Computed values

| Crystal | Method | Remark | Work of separation [J/m²] |
|---|---|---|---|
| P-3m1 Ti2O(0001) on R-3m Ca2AsI(0001) | r2SCAN+rVV10 | this method failed a lab check: work of separation | 0.914 |